DFT results

r2SCAN run on YCuS2 (P212121), at 300 K finished: ω at 50% κ_ph accumulation = 41 cm^-1, ω at 90% κ_ph accumulation = 128 cm^-1
r2SCAN run on monoclinic K2Na2CeO4 (C2/m), at 600 K finished: 100 × F_cubic/F_harmonic at classical thermal displacements = 27, four-phonon percentage of the total scattering rate of heat-carrying phonons = 11, wave-like tunneling share of κ_L in percent = 18
r2SCAN run on hexagonal ZnO (P63mc) finished: static ε_r = 9; vs experimental value: ZnO (hexagonal, P63mc): static permittivity = 7.9 (300 K)
r²SCAN+U run on hexagonal Sr4Mn3Ge3O15 (P63/m) finished: net magnetic moment μ = 0.4 μB/atom